Ag6BiF12 (No. 2); r2SCAN meta-GGA; electron mass (at 24° from [11−1]) 8.8 m_e; electron mass (at 3° from [1−1−1]) 10 m_e
Ca(OH)2 (C2/c); r2SCAN meta-GGA; electron mass (at 3° from c) 0.47 m_e; electron mass (along b) 0.51 m_e; electron mass (at 3° from the normal to the bc plane) 0.53 m_e
BaCuScTe3 (P21/m); r2SCAN+rVV10; electron mass (along b) 0.29 m_e; electron mass (along a) 0.48 m_e; electron mass (normal to the ab plane) 20 m_e
LaTiVO6 (No. 143); r2SCAN meta-GGA; electron mass (in the ab plane) 15 m_e; electron mass (along c) 26 m_e